Task: estimate the LAK on r2SCAN geometries result for an H atom (of a hydroxyl; nearest O at 0.974 and 1.96 Å; its O has Ga at 2.00 Å (which has 5 O), In at 2.16 Å (5 O)) at interstitial H (charge -1; as a hydroxyl; nearest metals Ga at 2.5 Å, Ga at 2.7 Å, In at 2.7 Å, Ga at 3.3 Å and Zn at 3.3 Å) in amorphous InGaZnO4 of low density (5.24 g/cm³) (remark: such values missed their lab check, which had only other elements; a learned potential made the glass; metals trap two of the electrons, and in HSE06 such forms are almost never as stable as charge +1; includes a lasting rearrangement of the glass).
Answer: ²H quadrupolar coupling constant (C_Q) 0.265 MHz and quadrupole asymmetry parameter η 0.07

Q: What does harmonic transition-state theory on optB88-vdW//rev-vdW-DF2 give for CH3CC* → CH2CC* + H* on Al/Sc-terminated Al3Sc(111) (remark: the same calculation in rev-vdW-DF2 missed its lab check on barriers)?
A: The log10 kf(200 °C) in s⁻¹ is 4.1, the log10 kf(300 °C) in s⁻¹ is 5.8, the log10 kf(400 °C) in s⁻¹ is 6.9 and the lg(k_rev/s⁻¹) at 300 °C, site-normalised, unit coverages is 7.3.

Task: estimate the r2SCAN-D4//ωB97X-D3(BJ) result for F atom loss from gaseous CH3CF3 to form CH3CF2 (parent molecule: 1,1,1-trifluoroethane) (remark: not checked against measurements).
Answer: bond cleavage energy at 0 K 5.28 eV

Task: estimate the PBEsol on r2SCAN geometries result for palladium vacancy in amorphous Pd78Cu6Si16 (avg. over sites) (remark: not checked against measurements; a learned potential made the glass; sites were chosen for an easy hop of the host's atom).
Answer: E_vac^f (reference: elemental bulk Pd) 1.26 eV

Q: What does B2GP-PLYP-D3(BJ)//ωB97X-D3(BJ) give for the gas-phase dissociative electron attachment e⁻ + Rh(MeCp)(CO)2 → Rh(CO)2 + MeCp⁻ (remark: not checked against measurements)?
A: The Eth (thermochemical, 0 K) is 2.43 eV.

Task: estimate the harmonic transition-state theory on RPBE//rev-vdW-DF2 result for F atom transfer from adsorbed SiF3CH3 to the Si-terminated C54-TiSi2(111) surface, leaving SiF2CH3* (remark: the reactant is unbound in this method, so this means little).
Answer: log10 kf(200 °C) in s⁻¹ -1.4, log10 kf(300 °C) in s⁻¹ 0.9 and log10 kf(400 °C) in s⁻¹ 2.5

Q: What does r2SCAN on HSE06 geometries give for a Fe_Si center in alpha-quartz silica (charge 0, spin 2, about C2 symmetry, nucleus: O with 2 Si at 1.61 to 1.62 Å, 3.51 Å from the atom with the most spin, mean of 2 alike)?
A: The ¹⁷O nuclear quadrupole coupling e²Qq/h is -5.25 MHz and the N↑ − N↓ in the atom's Voronoi cell is 0.002 electrons.

Q: What does ωB97M(2)//PBE0-D3(BJ) give for the gas-phase reaction SbH2(OEt) → SbH2(OH) + C2H4 (remark: not checked against measurements)?
A: The ΔH(298 K) of reaction is 65.4 kJ/mol.

Task: estimate the LAK ΔSCF on r2SCAN geometries result for an O atom (of a hydroxyl; neighbours Zn at 1.93 Å (which has 4 O), Zn at 2.06 Å (3 O), In at 2.34 Å (6 O); H at 0.983 Å; 0.98 Å from the defect) at interstitial H (charge -1; as a hydroxyl; nearest metals Zn at 2.2 Å, Zn at 2.4 Å, Zn at 2.4 Å, In at 2.6 Å and Zn at 2.7 Å) in amorphous oxide of In and Zn in the atomic ratio 1:3 (remark: a learned potential made the glass; it may ionize in a larger cell; metals trap two of the electrons, and in HSE06 such forms are almost never as stable as charge +1; includes a lasting rearrangement of the glass; without the cell's charged background, about 0.2 eV higher per unit of positive charge).
Answer: O 1s core-level binding energy shift relative to the O average in the defect-free film 1.81 eV

Task: estimate the ωB97M-V//ωB97X-D3(BJ) result for dissociative ionization of gaseous CHFI into CHI + F⁺ + 2 e⁻ by electron impact (remark: not checked against measurements; a ground state's spin is unsure).
Answer: Eth (thermochemical, 0 K) 22.28 eV

Q: What does optB86b-vdW give for a 5-layer stack of WSe2 in AbA BcB CbC AcA CaC stacking (registry given bottom first, anions in caps) (remark: not checked against measurements)?
A: The energy of the valence band top measured from the vacuum level above is -5.017 eV and the EC − E_vac,top is -3.954 eV.

Task: estimate the ωB97M-V//ωB97X-D3(BJ) result for gaseous Mo(CO)(NO)⁻ (singlet, anion of: carbonyl(nitrosyl)molybdenum) (remark: the triplet is spin-contaminated, so the true gap may differ much; spin-contaminated).
Answer: ΔE_elec(triplet − singlet) 0.15 eV